First-principles data

amorphous InGaZnO4 (cooled at 270 K/ps), O atom (of a hydroxyl; neighbours Ga at 1.87 Å (which has 4 O), In at 2.26 Å (6 O); H at 0.983 Å; 0.98 Å from the defect) at interstitial H (charge +1; as a hydroxyl; nearest metals Ga at 2.4 Å, Ga at 2.6 Å, In at 2.7 Å, In at 2.8 Å and Ga at 2.9 Å), 1 eV broadening, energy scale calibrated to ZnO's measured peak by r²SCAN with half a core hole (remark: such values missed their lab check; a learned potential made the glass) -> oxygen K-edge XAS onset (0.25 Mb cross-section threshold) 533.80 eV, spectral centroid E<sub>c</sub> of the oxygen K-edge absorption in the range 528 to 548 eV 540.21 eV, oxygen K-edge absorption peak energy (1st of 2 peaks) 535.2 eV, O K-edge absorption peak energy (2nd of 2 peaks) 539.1 eV